{"formula": "In2Sb2Te3SSe2", "sg": "Pm, no. 6", "xc": "r2SCAN+D3(BJ)", "remark": "doubtful: the cell and its end members may not have kept one structure", "mixing energy relative to InSbS2Se and InSbTe2Se in the P21/m structure [meV per atom]": 27.86}